Simulation summary

r²SCAN gives MgGa2Se3Te (P1) a volume of 27.4 Å³/atom.

PBEsol predicts that CaGe4O9 (C2) has a lowest optical phonon at the zone centre (negative if imaginary) of 93.49 cm⁻¹, a mean electronic relative permittivity of 3.593 and a long-wavelength refractive index (mean over directions) of 1.895.

PBEsol gives In3Al2P2As3 (R3m) a lowest optical phonon at the zone centre (negative if imaginary) of 34.41 cm⁻¹.

optB88-vdW gives ScHfCuZn (P4mm) a density of states within about 0.2 eV of the Fermi level of 1.130 states/eV per atom.

TM predicts that BaAl2Ga2 (I4/mmm) has a volume of 21.7 Å³/atom.

GW (G0W0@r2SCAN) gives HP-Bi2O3 (under biaxial strain of +0.8% in the (0001) plane) a computed band gap of 2.46 eV. When unstrained Bi2O3 (phase not stated) is measured, the band gap is 2.8 eV (300 K, direct).

PBEsol gives Co10SiGe (Imm2) (remark: doubtful: it relaxed to a cell whose proportions differ from the given one's by over 8%) an energy of mixing from Co5Si and Co5Ge in the P-62m structure of 0.071 meV/atom, a Poisson's ratio (Hill average) of 0.321, a longitudinal speed of sound in a polycrystal of 6.214 km/s, a transverse speed of sound in a polycrystal of 3.189 km/s and an elastic Debye temperature of 485.2 K.

rVV10 predicts that PdAlO2 (R-3m) has a lowest optical phonon at the zone centre (negative if imaginary) of 166.5 cm⁻¹.

HISS+SOC gives MgP2O6 (C2/m) (lattice fixed to that of MgAs2O6) a computed band gap of 7.75 eV.

PBEsol gives orthorhombic PtSi (Pnma) a density of states within about 0.2 eV of the Fermi level of 0.225 states/eV per atom, a shear modulus (Hill average) of 76.17 GPa, a Young's modulus (Hill average) of 202.4 GPa, a Poisson's ratio (Hill average) of 0.329, a longitudinal speed of sound in a polycrystal of 4.897 km/s and a transverse speed of sound in a polycrystal of 2.474 km/s.

r²SCAN gives BaPb3Te4 (Cmmm) a volume of 37.2 Å³/atom.

r²SCAN gives TiMo3C2N2 (P-3m1) a volume of 10.2 Å³/atom.

r²SCAN predicts that ordered Ga0.5Al0.5Sb (R3m) (under biaxial strain of +2.4% in the (0001) plane) has a lattice constant a of 4.462 Å, a lattice constant c of 21.10 Å, a density of 4.660 g/cm³, a mean distance to the nearest neighbour of 2.673 Å, a shortest distance from Ga to its first shell of neighbours of 2.666 Å and a longest distance from Ga to its first shell of neighbours of 2.711 Å.

LDA predicts that cubic double perovskite Sr2AlNbO6 has a volume of 11.4 Å³/atom.

r2SCAN+rVV10 predicts that NiAu8 (I4/mmm) has a volume of 16.5 Å³/atom.

PBEsol predicts that HfRuVSi2 (I-4m2) has a net moment of 0.13 μB/atom.